{"formula": "NbTa₂Te₆", "sg": "C2/m, #12", "case": "(010) slab, 3.6 Å thick film", "xc": "DFT-r2SCAN", "remark": "doubtful: it includes the strain energy of another functional's geometry", "γ_surf [J m⁻²]": 0.4}
{"formula": "Si2N2O", "sg": "Cmc21", "xc": "DFT-HSE06", "calculated largest eigenvalue gap in the neighborhood of the Fermi level [eV]": 6.449, "calculated energy separation between the highest filled and lowest empty states [eV]": 6.449}
{"formula": "HgCdSe₂", "sg": "P3m1, #156", "case": "(11-20) slab, 8.7 Å thick film", "xc": "revPBE", "ionization energy [eV]": 5.6}
{"formula": "zinc-blende hafnium carbide", "xc": "DFT-PBE", "a-axis lattice constant [angstrom]": 5.041, "density ρ [g/cm³]": 9.880, "mean nearest-neighbour distance [angstrom]": 2.183, "shortest nearest-neighbor distance [angstrom]": 2.183, "lab value": "HfC (cubic, Fm-3m): density 12.3 g/cm³ (293 K)"}